{"formula": "La2SnGe2", "sg": "P4/mbm", "case": "neutral Sn monovacancy, simulation box of 30 atoms", "xc": "r2SCAN+D3(BJ)-ATM", "DOS within ~0.4 eV of E_F [states/eV per atom]": 0.422}
{"formula": "Pb3Sn2Se5", "sg": "Immm", "case": "(001) surface plane, thickness t = 10.7 Å", "xc": "PET-MAD-S 1.6 (machine-learned potential)", "E_surf [J/m²]": 0.5}
{"formula": "Ta6Zn7", "sg": "R-3m", "xc": "HSE06", "computed band gap [eV]": 0.0}
{"formula": "V2CuAl", "sg": "P4/mmm", "xc": "LDA", "DOS within ~0.4 eV of E_F [states/eV per atom]": 0.862}
{"formula": "Sc2Fe3Si", "sg": "P6_3/mmc", "xc": "r2SCAN", "computed band gap [eV]": 0.0}
{"formula": "Cs2MgBr2Cl2", "sg": "I4/mmm", "xc": "MS1", "harmonic average of the effective mass of holes over crystal directions [m₀]": 2.171, "energy relative to the composition-weighted average of Cs2MgCl4 and Cs2MgBr4 in their I4/mmm forms [meV per atom]": -10.92}
{"formula": "Sc5Co2", "sg": "C2/c", "case": "(001) surface, 9.5 Å film", "xc": "r2SCAN+rVV10", "remark": "doubtful: it includes the strain energy of another functional's geometry", "E_surf [J/m²]": 1.6}
{"formula": "BeAg2GeSe4", "sg": "I-4", "case": "As atom occupying a Se lattice site, 1/16 substitution", "xc": "GAM", "computed largest spacing between adjacent energy levels near the Fermi level [eV]": 0.648, "computed energy separation between the highest filled and lowest empty states [eV]": 0.154}